Na3OI [Pm-3m], +2.4% biaxial strain in the (001) plane, other dimensions held
functional: GGA-PBE
remark: without LO-TO splitting
highest Γ-point phonon frequency: 295 cm^-1

ordered NaAl0.5In0.5Si2O6 [C2, no. 5], biaxially strained by -1.2% in the (001) plane
functional: GGA-PBE
length of lattice vector a: 9.689 Å
lattice constant b: 8.836 Å
lattice parameter c: 5.403 Å
density: 3.703 g/cc
mean nearest-neighbor separation: 1.742 Å
shortest Si nearest-neighbour distance: 1.597 Å

Hf3Ge3N8 [R3, no. 146]
functional: PET-OMat-S (machine-learned potential)
C44: 42.86 GPa
Poisson's ratio from the Hill-averaged bulk and shear moduli: 0.415
aggregate compressional wave velocity V_P: 4.938 km/s
polycrystalline shear wave velocity: 1.877 km/s
Debye temperature from elastic constants: 265.3 K

Sr2Ca2Mn9O17 [C2]
functional: PBE+U
calculated k-mesh bandgap (can be wider than the actual bandgap, values under 0.1 eV given as 0): 0.00 eV

AgIn [P4/mmm, no. 123], biaxially strained by +1% in the (110) plane
functional: DFT-LDA
D(E) averaged from about 0.2 eV below to about 0.2 eV above E_F: 0.325 states/eV per atom
Fermi velocity averaged over the Fermi surface: 12.55 10⁵ m/s
ΔE vs. the undeformed cell: 0.997 meV atom⁻¹
⟨σ_∥⟩ (tension positive): 0.878 GPa

chalcopyrite AGSe
functional: PW91
calculated smallest valence-to-conduction band gap at the same k-point: 0.205 eV
measured: band gap = 1.83 eV (direct)

wurtzite aluminium phosphide, +2% strain along [1-100], no Poisson relaxation
functional: GGA-PBEsol
mean nearest-neighbor separation: 2.381 Å
shortest Al nearest-neighbour distance: 2.381 Å
distance from aluminum to the furthest atom in its first coordination sphere: 2.391 Å

CdHg2Te3 [Imm2, no. 44], biaxially strained by -1.2% in the (001) plane
functional: GGA-PBEsol
calculated band gap: 0.0 eV

Mo3Co8Al [R3m, no. 160]
functional: PET-OMat-S (machine-learned potential)
frequency of the lowest Γ-point optical mode (negative values denote imaginary frequencies): -46.91 cm^-1

Mn2PtZn [P4mm, no. 99]
functional: DFT-LDA
remark: not the ground state
D(E) averaged from about 0.2 eV below to about 0.2 eV above E_F: 0.696 states/eV per atom
Fermi velocity averaged over the Fermi surface: 2.686 10⁵ m/s
degree of spin polarisation around E_F: 60.37 %
maximum atom-resolved spin moment: 2.962 Bohr magnetons

ordered Hf0.5Zr0.25Ti0.25O2 [C222, no. 21], +3.6% (001) biaxial strain, out-of-plane dimension fixed
functional: GGA-PBEsol
remark: doubtful
effective mass of electrons: 1.02 mₑ

Ca7La [P-6m2, no. 187], biaxially strained by -1% in the (0001) plane
functional: GGA-PBEsol
volume per atom: 39 Å^3/atom